Calculated properties

Compound & Space group & Case & Method & Remark & Result \\
\hline
fluorinated anatase TiO₂(101) carrying 10.3 F/nm² & - & ligand transfer F* + AlCl(CH3)2 → CH3* + AlFCl(CH3), which hands CH3 to a top Ti atom (originally bonded to 4 O and 2 F), 1.16 nm² cell & rev-vdW-DF2//r2SCAN+rVV10 & r2SCAN+rVV10 missed its lab check on barriers; a higher saddle may lie on the way; a more strongly bound state lies off this path; the path was followed in a higher electronic state & overall barrier including desorption (largest rise from any state to a later one) 0.71 eV \\
Ga-site vacancy close to the HfO₂/GaN(0001) interface & - & 3.5 Å into the GaN from interface 1, the Ga face, (0001), of GaN against HfO2, at a site bonded to 4 N & HSE06 hybrid DFT & one site in one model; a broken-symmetry spin state; this method missed its lab check & isotropic 14N hyperfine parameter at the most spin-polarized atom in charge state 0 32.9 MHz \\
OH- and H-passivated Ge(100)-2×1 (one of each per dimer, OH lining one side of the row and H the other) & - & N atom (in C8H25HfN4; bonded to H, 2 C and Hf) of reacted Hf(NMe2)4 (turned into C8H26HfN4O (with H2O from the slab, on Ge and O)), coverage 0.78 per nm² & HSE06 ΔSCF on r2SCAN+rVV10 geometries & not checked against measurements; other products may be lower & N 1s binding energy shift relative to N bonded to 2 C and one Hf in gas-phase TDMAH 1.64 eV \\
(101)-oriented α-cristobalite SiO₂ with a single-silanol surface concentration of 4.9 × 10¹⁴ cm⁻² & - & C atom (in CH2In; bonded to 2 H and In) of the adsorbed product of the step O-InMe2* → O-In(CH2)* + CH4 (earlier: InMe3 binds at O-H and loses Me as CH4), coverage 0.61 per nm² & r2SCAN ΔSCF on r2SCAN+rVV10 geometries & not checked against measurements; the product may have lower forms & C 1s core-level shift relative to C bonded to 3 H and In in gas-phase InMe3 -0.98 eV; initial-state contribution to the C 1s core-level binding-energy shift relative to C bonded to 3 H and In in gaseous InMe3 0.55 eV; relaxation contribution to the C 1s BE shift relative to C bonded to 3 H and In in the free InMe3 molecule -1.53 eV \\
F⁻-mediated scission of the Si-Si σ bond in SiF₃-SiF₃ in water (cluster model of silicon) & - & 3 further explicit waters, etchant at 1 mol/L, associative path & PBE0-D3(BJ)/SMD//B3LYP-D4 & this method missed its lab check & fourth-intermediate Gibbs energy measured from the separated reactants, with the bond broken and a new group on the center, 25 °C -23.8 kJ/mol; ΔG(separated reactants → product complex) at 25 °C -144.0 kJ/mol \\
W(110) with no preadsorbed species & - & band of the Mo-O stretch of O bonded to Mo and two W (mixed with the symmetric W-O stretch of O bonded to Mo and two W; one mode per cell) at the reacting site after the step MoO2Cl2 → MoO2Cl* + Cl*, 1.1 nm² cell & r2SCAN+rVV10 & not checked against measurements; the product may have lower forms & IIR per cell (E ⊥ surface) 0.0 km/mol \\
amorphous In-Zn oxide (In:Zn = 1:5) & - & Zn atom (bonded to 4 O; 2.25 Å from the defect) at interstitial H (charge +1; as a hydroxyl; nearest metals Zn at 2.2 Å, Zn at 2.3 Å, Zn at 2.4 Å, Zn at 2.5 Å and Zn at 2.6 Å) & r2SCAN meta-GGA & such values missed their lab check; a learned potential made the glass & QCC C_Q for Zn-67 16.0 MHz; ηQ 0.77 \\
H₃PO₄-mediated Si–N bond cleavage in the Si(OH)₃-NHSiH₃ cluster model of SiN_x in water & - & 2 further explicit waters, etchant at 1 mol/L, associative path & B3LYP-D4/C-PCM & this method missed its lab check; ωB97M-V's Si-N barriers are far below those from measured etch rates & free energy rise between the two structures that determine the ωB97M-V barrier (25 °C) 30.8 kJ/mol \\
SiO₂/Si₃N₄ & - & N atom (bonded to 2 Si at 1.61 Å with an angle of 122°; 3.3 Å from the defect's centre; 6.4 Å into the amorphous Si3N4 from the other interface) at interstitial Si (charge -2; 5.8 Å into the amorphous Si3N4 from the interface) in a stack & HSE06 hybrid DFT & one small model of the interface; includes a wider rearrangement of the stack; a bond of the stack has broken & N IAO charge (ground state) -1.19 e \\
beta-Ga2O3 & C2/m & Mn on Ga's site, octahedral Ga site, charge +1, 3 unpaired electrons, no free-carrier scattering, 1e20 defects/cm³ & PBEsol (partly with r2SCAN force constants) + T-matrix and Boltzmann transport & the same calculation in r2SCAN missed its lab check on dopants that give free carriers; leaves out scattering by the defect's spin or reorientation; the longest shear waves are probably too slow & mean phonon-defect scattering rate at 1 THz (mass perturbation only) 0.0041 ns⁻¹ \\
the gas-phase abstraction RuCl4 + CH3 → RuCl3 + CH3Cl & - & - & ωB97X-D3(BJ) & a ground state's spin is unsure & activation entropy at 298 K and 1 bar from separated reactants, quartet path -130.3 J/(mol K); zero-point contribution to the activation enthalpy from separated reactants, quartet path 17.3 kJ/mol \\
shorted MFM stack of NiSi₂(110)/o-HfO₂(001) (Pca21)/NiSi₂(110) & - & 8 cation planes thick, fluorite-type NiSi2 strained to fit the film, abrupt single-domain model, polarization counted from cubic fluorite, polarized from bottom to top, with one O moved from the film's outermost layer into the electrode at the top interface, one per 79 Å², neutral cell, planes counted from the interface that the polarization points away from & r2SCAN+rVV10 & not checked against measurements & shift of the local bands in cation layer 7 caused by the defect, measured from the Fermi energy 0.04 eV; shift of the local bands in cation layer 8 caused by the defect, measured from the Fermi energy 0.10 eV \\
amorphous In-Zn-O with In:Zn = 2:1 & - & O atom (bonded to 4 In; 3.17 Å from the defect) at interstitial H (charge +1; as a hydroxyl; nearest metals In at 2.6 Å, In at 2.7 Å, In at 2.8 Å, In at 2.9 Å and In at 3.0 Å) & r2SCAN meta-GGA & not checked against measurements; a learned potential made the glass; without the cell's charged background, about 0.2 eV higher per unit of positive charge; with the core hole its sign may differ & initial-state O 1s core-level shift (CLS) from the mean O binding energy in the defect-free film -0.09 eV; initial-state O 1s core-level shift (CLS) from the same atom's binding energy in the pristine structure 0.12 eV \\
zinc-blende GaP & F-43m & N on P's site next to O on P's site, charge 0, Cs symmetry, local vibrational mode: the 3rd highest of 5 & RPBE at r2SCAN's lattice & - & vibrational wavenumber in the harmonic approximation using a cell with 64 sites and a single k point 436 cm-1 \\
amorphous Ga-Zn-O with Ga:Zn = 5:1 & - & O atom (of a hydroxyl; neighbours Ga at 1.90 Å (which has 4 O), Ga at 2.04 Å (5 O); H at 0.982 Å; 0.98 Å from the defect) at interstitial H (charge +1; as a hydroxyl; nearest metals Ga at 2.3 Å, Ga at 2.4 Å, Ga at 2.6 Å, Zn at 2.6 Å and Ga at 3.1 Å) & r2SCAN with a full core hole & such values missed their lab check; a learned potential made the glass & E_onset(with defect) − E_onset(without defect) for the same atom's O K-edge absorption 1.53 eV; change in oxygen K-edge X-ray absorption centroid energy from that of the same atom without the defect 0.80 eV \\
amorphous InGaZnO_x (In/Ga/Zn molar ratio 10/1/1) & - & O atom (bonded to 3 In and 1 Ga; 3.59 Å from the defect) at interstitial H (charge -1; as a hydroxyl; nearest metals In at 2.7 Å, In at 2.8 Å, In at 2.8 Å, In at 3.0 Å and In at 3.0 Å) & LAK on r2SCAN geometries & such values missed their lab check; a learned potential made the glass; metals trap two of the electrons, and in HSE06 such forms are almost never as stable as charge +1; includes a lasting rearrangement of the glass & ¹⁷O C_Q -1.44 MHz \\
amorphous In-Ga oxide (In:Ga = 2:1) & - & In atom (bonded to 4 O; to 5 O without the defect; 2.57 Å from the defect) at an O vacancy holding two H (charge +2; as one H on metal and a hydroxyl; the missing O was bonded to 4 In; nearest metals In at 2.1 Å, In at 2.2 Å, In at 2.5 Å, In at 2.6 Å and Ga at 3.6 Å) & LAK on r2SCAN geometries & such values missed their lab check, which had only other elements; a learned potential made the glass; the sign means little, as η is near 1 & ¹¹⁵In quadrupolar coupling constant C_Q -261 MHz \\
outward diffusion of Si at the Al/Ni-terminated NiAl(110) surface & - & 1.4 Si atoms/nm², from its most stable site 2.15 to 4.3 Å deep to that on the surface & r2SCAN+rVV10 on rescaled rev-vdW-DF2 geometries & not checked against measurements; metastable, as a structure with a displaced host atom lies over 1 eV lower; not the effective barrier, as the route passes a lower minimum that would trap the atom & energy of the saddle point relative to the starting site, without zero-point energy 0.08 eV \\
boron nitride & No. 216 & gold diffusing interstitially, path: the lowest for long-range travel, charge -1 & DFT (PBEsol) & not checked against measurements & activation barrier for hopping 5.24 eV; migration volume (positive if pressure raises the barrier) 2.6 Å³; biaxial strain sensitivity of the activation energy for migration, (001) plane, tension positive, signed minimum over orientations -205 meV/%; rate of change of the diffusion barrier with equibiaxial tensile strain in the (001) plane, highest value over orientations 29 meV/%; lower limit over orientations of the slope of hopping barrier versus tensile strain, uniaxial loading along [110] -235 meV/%; maximum strain derivative of the migration barrier over orientations, uniaxial stress along [110] (tensile strain positive) 61 meV/% \\
Mo(NH₃)(PF₃)₃_ads → Mo(PF₃)₃_ads + NH₃_ads on Mo₂N(001) (β phase, Mo/N surface termination) & - & - & rev-vdW-DF2 & this method missed its lab check & Ea from the adsorbed reactant 0.01 eV \\
gaseous SeHF & - & name: fluorohydridoselenium & binary-encounter-Bethe (BEB) theory on G0W0 levels//ωB97X-D3(BJ) & not checked against measurements & rate coefficient for ionization by electron impact (Maxwell–Boltzmann distribution, k_BT_e = 2 eV) 1.6e-16 m³/s; rate coefficient for ionization by electron impact (Maxwell–Boltzmann distribution, k_BT_e = 3 eV) 1.2e-15 m³/s; rate coefficient for ionization by electron impact (Maxwell–Boltzmann distribution, k_BT_e = 5 eV) 7.4e-15 m³/s; rate coefficient for ionization by electron impact (Maxwell–Boltzmann distribution, k_BT_e = 10 eV) 3.7e-14 m³/s \\
amorphous Ga-Zn-O with Ga:Zn = 1:1 & - & O atom (bonded to 2 Ga and 1 Zn at 1.80 to 1.94 Å), defect-free, quenched sample 8 & r2SCAN meta-GGA & such values missed their lab check; a learned potential made the glass & ¹⁷O C_Q 5.22 MHz; ηQ 0.33 \\
gaseous Ru(CO)3(PF3) & - & name: tricarbonyl(trifluorophosphine)ruthenium & G0W0@ωB97X-D3(BJ)//ωB97X-D3(BJ) & not checked against measurements & ionization energy of occupied level 7, counted from the highest, degenerate levels grouped 15.6 eV; ionization energy of occupied level 8, counted from the highest, degenerate levels grouped 15.6 eV; ionization energy of occupied level 9, counted from the highest, degenerate levels grouped 15.9 eV; ionization energy of occupied level 10, counted from the highest, degenerate levels grouped 16.0 eV; ionization energy of occupied level 11, counted from the highest, degenerate levels grouped 16.5 eV; ionization energy of occupied level 12, counted from the highest, degenerate levels grouped 16.8 eV \\
Pca2₁ ZrO₂ & - & (011) film at +2% biaxial strain, uniform polarization reversal with oxygen crossing the cation planes, through Pbcm & DFT-LDA & not checked against measurements & polarization switching barrier 132.3 meV per formula unit; spontaneous polarisation along c, taken as half the switched charge 68.2 μC cm⁻² \\
H-terminated Si(100)-(2×1) (one H per dimer atom) & - & C atom (in a molecule with no bond to the surface; bonded to 3 H and N; one of 10 alike) of intact adsorbed Ta(NMe2)5, coverage 0.85 per nm² & PBEsol ΔSCF on r2SCAN+rVV10 geometries & its lab check passed, but had no case like this & C 1s core ionization energy (relative to the vacuum level of the surface with no adsorbate, calibrated using one experimental peak) 289.69 eV \\
regular Si-Si bond with added 2 H near the interface of SiO2 on relaxed Si0.25Ge0.75(001) & - & 0.7 Å into the Si0.25Ge0.75 from interface 2 & HSE06 hybrid DFT & one site in one model; one charge is only metastable; the passivant doesn't stay bonded at the defect; this method missed its lab check & thermodynamic charge transition level ε(+2/0) referenced to the Si₀.₂₅Ge₀.₇₅ valence band maximum -1.34 eV \\
amorphous In-Ga oxide (In:Ga = 1:1) & - & Ga atom (bonded to 4 O; 3.07 Å from the defect) at an O vacancy (charge +2; the missing O was bonded to 2 In and 1 Ga; nearest metals In at 1.9 Å, In at 2.3 Å, Ga at 2.6 Å, Ga at 3.1 Å and In at 3.2 Å) & r2SCAN meta-GGA & not checked against measurements; a learned potential made the glass; without the cell's charged background, about 0.2 eV higher per unit of positive charge; with the core hole its sign may differ & initial-state Ga 1s core-level shift (CLS) from the mean Ga binding energy in the defect-free film -0.08 eV; initial-state Ga 1s core-level shift (CLS) from the same atom's binding energy in the pristine structure 0.02 eV \\
gas-phase protolysis Sc(Me-amd)3 + HI → Sc(Me-amd)2I + HMe-amd & - & HMe-amd: N,N'-dimethylacetamidine, Me-amd: N,N'-dimethylacetamidinate & PW6B95-D3(BJ)//ωB97X-D3(BJ) & the same calculation in ωB97M-V missed its lab check on transition metals' reaction enthalpies & 298 K reaction enthalpy -47.0 kJ/mol \\
organosilicate glass (SiCOH) with one methyl group to three Si (modelled as Si30C10O55H30) & - & reaction Si-O + CH3OH → Si-OCH3 + H-O of one molecule with one Si-O bond, at one 1.6 Å bond picked as typical, with the attacked Si bonded to 4 O, and the leaving O to 2 Si at an angle of 147° to the bond & r2SCAN+rVV10 & the glass is a bond-switching model & zero-point shift in the energy of the molecular precursor state at the bond (free gas and empty glass as reference) 0.07 eV; zero-point vibrational energy correction to the reaction energy (isolated molecule and bare glass as reactants) 0.07 eV \\
clean strained Si(001)-(2×1), ε∥ = +3.0% & - & reaction Bi (adatom) + Si (top layer) → Bi (top layer) + Si (adatom) (incorporation of an adatom), 2.51 nm² cell & RPBE//r2SCAN+rVV10 & not checked against measurements; a bare dimer is flat rather than buckled in some state; its electronic state is in doubt; on this stretched face a flat dimer may be lower & incorporation energy (negative if favorable) 0.03 eV \\
gaseous SiMe2(OMe)2 & - & name: dimethoxydimethylsilane & G0W0@ωB97X-D3(BJ)//ωB97X-D3(BJ) & - & ionization energy of occupied level 1, counted from the highest, degenerate levels grouped 10.5 eV; ionization energy of occupied level 2, counted from the highest, degenerate levels grouped 10.9 eV; ionization energy of occupied level 3, counted from the highest, degenerate levels grouped 12.0 eV; ionization energy of occupied level 4, counted from the highest, degenerate levels grouped 12.1 eV; ionization energy of occupied level 5, counted from the highest, degenerate levels grouped 13.1 eV; ionization energy of occupied level 6, counted from the highest, degenerate levels grouped 13.9 eV \\
Hf(NEtMe)4 adsorbed on bare Si0.5Ge0.5(100), with buckled dimers (p(2×2)) & - & coverage 0.41 per nm², intact & ωB97M-V//r2SCAN+rVV10 & the same calculation in r2SCAN+rVV10 missed its lab check; one random arrangement of the alloy & adsorption energy, defined as E(adsorbate/surface) − E(surface) − E(free adsorbate) -4.32 eV \\